With HSE06-D3(BJ), we obtain for the band of the O-H stretch of weakly hydrogen-bonded OH bonded to Si (the lower in wavenumber of 2 such; 2 modes per cell) at the reacting site before the step O-H* + SiMe3(NMe2) → O-SiMe3* + HNMe2 on α-cristobalite SiO2(101) with 4.9 single silanols per nm² (1.6 nm² cell) a mean length of the bonds involved in the stretch of 0.964 Å.